Calculated properties

We ran the filling of voids (r2SCAN+rVV10) on chalcopyrite AgInS2 (I-42d) (element: H) and found that its incorporated H content x (atoms/f.u.) is 4. We ran the filling of voids (a learned potential's choice of filling) on CuBeGaSe₃ (Cm) (element: H) and found that its incorporated H content x (atoms/f.u.) is 2.